Simulation summary

Compound & Space group & Theory & G [GPa] & Young's modulus E [GPa] & Poisson's ratio ν & ρ [g/cc] & Inverse volume compressibility [GPa] & Universal anisotropy \\
\hline
CsNdS$_{2}$ & No. 166 & r2SCAN+rVV10 & 25.7 & 64.6 & 0.26 & 4.59 & 44.1 & 0.65 \\